Calculated properties

[r2SCAN, quasi-harmonic to first order] Ti4AlN3 MAX phase: r²SCAN orientation-averaged coefficient of linear thermal expansion at room temperature = 7.1 10⁻⁶/K, mean linear CTE (300–1000 K, r2SCAN) = 8.7 10⁻⁶/K, mode-averaged Grüneisen parameter at room temperature calculated with the r²SCAN functional = 1.59, isochoric temperature derivative of pressure at room temperature from r2SCAN = 4.40 MPa/K; vs experimental value: linear thermal expansion coefficient 9.7 10⁻⁶/K (dilatometry)
[DFT (r2SCAN)] SnGaV6 [Pm-3, no. 200]: shear modulus G = 72 GPa, modulus of elasticity in tension = 182 GPa
[GW (G0W0 from r2SCAN)] NbAlSr2O6 [Fm-3m, no. 225], start: r²SCAN: computed band gap = 5.21 eV
[DFT (r2SCAN)] Al2NiHf6 [P-62m, no. 189]: volume = 19.5 Å³ per atom
[hybrid DFT (HSE06)] BiErO3 [R3c, no. 161]: volume = 16.0 Å³ per atom
[r2SCAN+rVV10] Y4TeS2 [Cmcm, no. 63], (0 1 2)-oriented surface: surface energy per unit area = 0.96 J/m²
[G0W0 from r2SCAN (with r2SCAN's spin-orbit coupling added)] Al2TeS5 [P1, no. 1]: computed minimum direct band gap (G0W0+SOC) = 3.22 eV, lowest direct bandgap relative to the fundamental bandgap (one-shot GW with spin-orbit interaction) = 0.20 eV
[r2SCAN+rVV10, against HSE06's band edges] InAsS4 [I-4, no. 82], I substitutional on S (I(S)): donor CTL below the CB minimum = 1.33 eV, E_A − E_V = 1.63 eV, depth of the defect's deepest level from the nearer band edge = 1.33 eV
[DFT (r2SCAN)] Hf3SrN4 [R-3m, no. 166], (01-15)-oriented surface: surface energy per unit area = 1.48 J/m²
[DFT (r2SCAN)] AlPt6La2 [R-3m, no. 166]: volume = 19.1 Å³ per atom
[a hydrogen-like model (on r2SCAN's band mass)] MgB9N [R-3m, no. 166], Au interstitial defect (Au(i)) (remark: a hydrogen-like estimate): donor CTL below the CB minimum = 0.03 eV, depth of the defect's deepest level from the nearer band edge = 0.03 eV
[the study of doping limits (r2SCAN, against HSE06's band edges)] Cu2GeSeS2 [Cmc2_1, no. 36]: n-type doping limit below the conduction band minimum = 0.33 eV, p-type Fermi-level pinning energy above the valence-band maximum = -0.37 eV, lower of the n-type and p-type doping limits = -0.37 eV
[DFT (r2SCAN)] Tl2Er [Cmmm, no. 65] (remark: 4f moments left out): magnetic moment per atom = 0.00 Bohr magnetons per atom
[DFT (r2SCAN)] CeFe2Al10 [Cmcm]: incompressibility = 96 GPa
[hybrid DFT (HSE06)] Mo5CaO8 [P2_1/c, no. 14]: heat of formation = -1.96 eV atom⁻¹
[r2SCAN+rVV10] Ta9IrS20 [P-1, no. 2]: volume = 19.6 Å³ per atom